Computed values

| Compound | Space group | Case | Functional | Minimum C-Mo distance [Å] |
|---|---|---|---|---|
| Mo | Im3̄m | W-C pair (W on Mo's site and interstitial C), 108-site supercell, 3.94 Å apart, sharing 1 host neighbour, C beside 6 Mo | DFT (r2SCAN) | 1.95 |